First-principles data

With r²SCAN, we obtain for an H atom (of a hydroxyl; nearest O at 0.967 and 2.44 Å; its O has Zn at 1.98 Å (which has 5 O), Zn at 2.14 Å (5 O), In at 2.36 Å (6 O)) at interstitial H (charge -1; as a hydroxyl; nearest metals Zn at 2.5 Å, Zn at 2.5 Å, Ga at 2.7 Å, In at 2.9 Å and Ga at 3.0 Å) in glassy InGaZnO4 (remark: such values missed their lab check, which had only other elements; a learned potential made the glass; it may ionize in a larger cell; metals trap two of the electrons, and in HSE06 such forms are almost never as stable as charge +1) a ²H quadrupole coupling constant C_Q of 0.301 MHz and an asymmetry parameter of the nuclear quadrupole interaction of 0.03.